Within r2SCAN meta-GGA, Hf segregant at the N-terminated Cu(111)/TiN(111) coincidence interface (most stable site, one solute atom per 0.66 nm², matched at 4:3 surface cells, rotated by 30°, TiN strained by -2.4% and -2.4%) (remark: an idealized interface, with no sites tried inside the TiN; the two sides sheared, so it depends on the coverage) is found to have a shortest Hf-N distance from the solute of 2.07 Å, a shortest Hf-Cu distance from the solute of 2.58 Å, a net atomic charge of the Hf solute (Bader) of 1.98 e and a volume of the Voronoi polyhedron around the Hf solute of 11.4 Å3.